Computed values

DFT-r2SCAN run on Rh5Ru4(100) slab in I4/mmm, 8.0 Å film finished: average nearest-neighbour interatomic distance = 2.557 Å, distance between the top and bottom atomic planes of the slab = 6.514 Å, separation of the closest pair of atoms = 2.470 Å
DFT-r2SCAN run on NbGaSr2O6(100) slab in I4/m, 8.3 Å film finished: average nearest-neighbour interatomic distance = 2.024 Å, distance between the top and bottom atomic planes of the slab = 7.684 Å, separation of the closest pair of atoms = 1.818 Å
DFT-r2SCAN run on AuPt2Sr6(10-10) slab in P-31m, 12.9 Å film finished: average nearest-neighbour interatomic distance = 2.973 Å, distance between the top and bottom atomic planes of the slab = 10.74 Å, separation of the closest pair of atoms = 2.915 Å
rVV10 run on InAlSe3 in R3m, sheet, 1 layer finished: average nearest-neighbour interatomic distance = 2.515 Å, z_max − z_min of the atomic positions = 6.555 Å, a = 3.984 Å
DFT-r2SCAN run on AuCuLaGe2(100) slab in I-4m2, 10.7 Å film finished: average nearest-neighbour interatomic distance = 2.645 Å, distance between the top and bottom atomic planes of the slab = 9.238 Å, separation of the closest pair of atoms = 2.475 Å
DFT-r2SCAN run on CuBe(110) slab in Pm-3m, 9.4 Å film finished: average nearest-neighbour interatomic distance = 2.292 Å, distance between the top and bottom atomic planes of the slab = 7.517 Å, separation of the closest pair of atoms = 2.279 Å
DFT-r2SCAN run on WCr8 in I4/mmm, (110) surface, 12.1 Å film finished: average nearest-neighbour interatomic distance = 2.420 Å, distance between the top and bottom atomic planes of the slab = 10.17 Å, separation of the closest pair of atoms = 2.385 Å
DFT-PBEsol run on GaNi2V(100) slab in I4/mmm, 5.9 Å film finished: average nearest-neighbour interatomic distance = 2.414 Å, distance between the top and bottom atomic planes of the slab = 4.038 Å, separation of the closest pair of atoms = 2.370 Å
DFT-r2SCAN run on Ag3Pt2(101) slab in I4/mmm, 11.0 Å film finished: average nearest-neighbour interatomic distance = 2.737 Å, distance between the top and bottom atomic planes of the slab = 9.996 Å, separation of the closest pair of atoms = 2.588 Å
DFT-HSE06 run on indium(III) phosphide (InP) in P42/mnm, (001) surface, 10.4 Å film finished: average nearest-neighbour interatomic distance = 2.511 Å, distance between the top and bottom atomic planes of the slab = 8.731 Å, separation of the closest pair of atoms = 2.478 Å
DFT-PBEsol run on CaIn2SnBi2 in Pmc21, (110) surface, 8.5 Å film finished: average nearest-neighbour interatomic distance = 3.068 Å, distance between the top and bottom atomic planes of the slab = 8.635 Å, separation of the closest pair of atoms = 2.997 Å
DFT-r2SCAN run on Ti2Zr3Mg(110) slab in P4/mmm, 6.4 Å film finished: average nearest-neighbour interatomic distance = 2.932 Å, distance between the top and bottom atomic planes of the slab = 4.383 Å, separation of the closest pair of atoms = 2.845 Å
DFT-r2SCAN run on Rh4TiZr3(110) slab in P4/mmm, 11.0 Å film finished: average nearest-neighbour interatomic distance = 2.694 Å, distance between the top and bottom atomic planes of the slab = 9.391 Å, separation of the closest pair of atoms = 2.506 Å
DFT-HSE06 run on ZnMg3O4(100) slab in P4/nmm, 7.5 Å film finished: average nearest-neighbour interatomic distance = 2.035 Å, distance between the top and bottom atomic planes of the slab = 5.947 Å, separation of the closest pair of atoms = 1.985 Å
DFT-r2SCAN run on Ni5Ge(110) slab in Cmme, 6.0 Å film finished: average nearest-neighbour interatomic distance = 2.438 Å, distance between the top and bottom atomic planes of the slab = 4.218 Å, separation of the closest pair of atoms = 2.425 Å
DFT-PBEsol run on AuMgP(11-20) slab in P3m1, 8.2 Å film finished: average nearest-neighbour interatomic distance = 2.429 Å, distance between the top and bottom atomic planes of the slab = 6.686 Å, separation of the closest pair of atoms = 2.316 Å
DFT-r2SCAN run on YRh2GaSi in P4/nmm, (100) surface, 8.1 Å film finished: average nearest-neighbour interatomic distance = 2.500 Å, distance between the top and bottom atomic planes of the slab = 6.334 Å, separation of the closest pair of atoms = 2.315 Å
DFT-PBEsol run on Fe3MnHf4(110) slab in P4/mmm, 6.6 Å film finished: average nearest-neighbour interatomic distance = 2.611 Å, distance between the top and bottom atomic planes of the slab = 4.487 Å, separation of the closest pair of atoms = 2.528 Å
DFT-HSE06 run on IrLiCs2Br6(11-20) slab in P-3m1, 7.4 Å film finished: average nearest-neighbour interatomic distance = 2.714 Å, distance between the top and bottom atomic planes of the slab = 6.960 Å, separation of the closest pair of atoms = 2.482 Å
DFT-r2SCAN run on Sc3SnO in P4/mbm, (100) surface, 12.3 Å film finished: average nearest-neighbour interatomic distance = 2.330 Å, distance between the top and bottom atomic planes of the slab = 11.65 Å, separation of the closest pair of atoms = 2.011 Å
DFT-r2SCAN run on PbCoO6At(11-20) slab in P312, 5.2 Å film finished: average nearest-neighbour interatomic distance = 1.872 Å, distance between the top and bottom atomic planes of the slab = 4.171 Å, separation of the closest pair of atoms = 1.684 Å
DFT-r2SCAN run on MgScCuZn in F-43m, (110) surface, 4.5 Å film finished: average nearest-neighbour interatomic distance = 2.631 Å, distance between the top and bottom atomic planes of the slab = 2.523 Å, separation of the closest pair of atoms = 2.586 Å
DFT-r2SCAN run on Y5PdTe4 in I4/m, (100) surface, 9.5 Å film finished: average nearest-neighbour interatomic distance = 2.886 Å, distance between the top and bottom atomic planes of the slab = 9.151 Å, separation of the closest pair of atoms = 2.735 Å
DFT-PBEsol run on YbVO4 in I41/amd, (100) surface, 10.5 Å film finished: average nearest-neighbour interatomic distance = 1.788 Å, distance between the top and bottom atomic planes of the slab = 9.499 Å, separation of the closest pair of atoms = 1.667 Å
DFT-r2SCAN run on RuTa2Sc(010) slab in Immm, 9.0 Å film finished: average nearest-neighbour interatomic distance = 2.669 Å, distance between the top and bottom atomic planes of the slab = 6.804 Å, separation of the closest pair of atoms = 2.590 Å
DFT-PBEsol run on Sc2YSb3, (100)-cut slab, about 8 Å thick ({110} on the underlying cubic axes), with Er for the outermost Y finished: average nearest-neighbour interatomic distance = 2.897 Å, z_max − z_min of the atomic positions = 6.654 Å, first-neighbor distance from a substitutional site to the film's host atoms = 2.951 Å
DFT-PBEsol run on Ge2STe(11-20) slab in R3m, 6.0 Å film finished: average nearest-neighbour interatomic distance = 2.486 Å, distance between the top and bottom atomic planes of the slab = 4.159 Å, separation of the closest pair of atoms = 2.231 Å
DFT-HSE06 run on CdMgSeTe(010) slab in Cc, 8.8 Å film finished: average nearest-neighbour interatomic distance = 2.617 Å, distance between the top and bottom atomic planes of the slab = 7.218 Å, separation of the closest pair of atoms = 2.517 Å
DFT-HSE06 run on AlGaS3(010) slab in Pnma, 7.1 Å film finished: average nearest-neighbour interatomic distance = 2.225 Å, distance between the top and bottom atomic planes of the slab = 7.045 Å, separation of the closest pair of atoms = 2.164 Å
DFT-PBEsol run on BaRh2In, (10-10) film, about 12 Å thick (on the ordered crystal's own axes), with Co for the outermost Rh finished: average nearest-neighbour interatomic distance = 2.590 Å, z_max − z_min of the atomic positions = 10.03 Å, first-neighbor distance from a substitutional site to the film's host atoms = 2.311 Å
DFT-r2SCAN run on TlCoCl3 in P63/mmc, (10-10) surface, 17.6 Å film finished: average nearest-neighbour interatomic distance = 2.607 Å, distance between the top and bottom atomic planes of the slab = 15.84 Å, separation of the closest pair of atoms = 2.398 Å
DFT-r2SCAN run on Ga5PSb4 in Imm2, (100) surface, 8.5 Å film finished: average nearest-neighbour interatomic distance = 2.523 Å, distance between the top and bottom atomic planes of the slab = 7.113 Å, separation of the closest pair of atoms = 2.322 Å